Calculated properties

Task: estimate the DFT-HSE06 result for the (11-20) surface of Sc4Pt2AuAg [R-3m] (4.7 Å film).
Answer: theoretical band gap 0.0 eV

Task: estimate the DFT-HSE06 result for the (010) facet of YZr₂Ga [Cmcm] (10.3 Å thick layer).
Answer: theoretical band gap 0.0 eV

Task: estimate the DFT-r2SCAN result for a (11-20)-cut slab of SrCu (t ≈ 8 Å, outermost Cu atoms replaced with Li).
Answer: theoretical band gap 0.0 eV

Q: What does DFT-HSE06 give for the (100) facet of BaMg₂Sn₂ [P4/nmm] (9.7 Å thick layer)?
A: The theoretical band gap is 0.0 eV.

Task: estimate the DFT-HSE06 result for Li2SrCaMg2Si2N6 [C2].
Answer: theoretical band gap 4.2 eV

Q: What does DFT-r2SCAN give for the (11-20) facet of BaCa₂Br₆ [P-31m] (3.7 Å thick layer)?
A: The theoretical band gap is 4.9 eV.

Q: What does N12 give for La₆AuIn₂ [P-62m]?
A: The theoretical band gap is 0.0 eV.

Task: estimate the DFT (LDA) result for the (100) facet of CaRh₂Al₂ [P4/nmm] (6.4 Å thick layer).
Answer: theoretical band gap 0.0 eV

Q: What does DFT-HSE06 give for CoNi₃Pt₄Se₁₆ [P1]?
A: The theoretical band gap is 0.0 eV.

Q: What does DFT-HSE06 give for the (100) facet of ordered CdS₀.₈Se₀.₂ [I-4] (9.3 Å thick layer)?
A: The theoretical band gap is 1.9 eV.

Task: estimate the WC+SOC result for ordered MgTe₀.₇₅S₀.₂₅ [Amm2].
Answer: theoretical band gap 1.5 eV

Task: estimate the DFT-HSE06 result for the (101) surface of Zr4CoPd [P4/mcc] (8.2 Å film).
Answer: theoretical band gap 0.0 eV